First-principles data

La2Ni4P3 (space group I-4m2), (100) surface plane, 3.9 Å film; r²SCAN+rVV10; density of electronic states g(E) within roughly 0.2 eV on either side of the Fermi level: 0.955 states/eV per atom